Computed values

## amorphous-phase InGaZnO4, O atom (bonded to 1 In and 2 Ga; 3.78 Å from the defect) at interstitial H (charge -1; as H on metal; nearest metals Zn at 1.7 Å, In at 1.8 Å, Zn at 2.8 Å, In at 2.8 Å and Ga at 2.9 Å)
HSE06 on r²SCAN geometries results
remark: such values missed their lab check; a learned potential made the glass; usually not the lowest form at this charge
¹⁷O NMR quadrupolar coupling parameter C_Q: 4.76 MHz